Ti5CN4 (space group #71), -2.4% strain along the [001] axis, no transverse cell relaxation / GGA-PBE / average distance from each atom to its closest neighbor 2.102 Å / d_min(N–first shell) 2.099 Å / first-shell N bond distance (max.) 2.131 Å
Ti2PtNiSi2 (space group Pmn21), +1.5% biaxial strain in the (010) plane / SevenNet-l3i5 (machine-learned potential) / energy relative to the unstrained structure 4.824 meV/atom / mean in-plane stress σ∥ (positive = tensile) 3.593 GPa
SrCaTi2O6 (space group #121) / GGA-PBE / calculated minimum direct band gap 2.401 eV
PbSe (space group F-43m) / rVV10 / total energy with respect to the NaCl-type structure 270.4 meV/atom